DFT results

Pb3S2Se(110) surface in #139 (slab thickness = 6.0 Å) was studied in DFT (PBEsol), where its mean nearest-neighbour distance equals 2.698 angstrom, its height difference between the highest and lowest nuclei in the film equals 2.803 angstrom and its shortest nearest-neighbor distance equals 2.653 angstrom.

Within DFT (PBEsol), MoCoNiSi3(11-20) surface in #160 (slab thickness = 5.7 Å) is found to have a near-Fermi-level density of states (DOS, window half-width ≈ 0.2 eV) of 0.746 states/eV per atom.

A neutral N vacancy (V_N) in rocksalt scandium nitride in #225 (supercell of 32 atoms, under nitrogen-rich conditions) was studied in DFT (PBE), where its energy of formation equals 3.27 eV.

Within LAK, substitutional vanadium on the Ti site in TiCoNiSi3 in #160 (-1% biaxial strain in the (0001) plane (indexed on the ordered cell), 1 in 4) (remark: doubtful: it includes the strain energy of another functional's geometry) is found to have a ΔE_sub of 0.12 eV.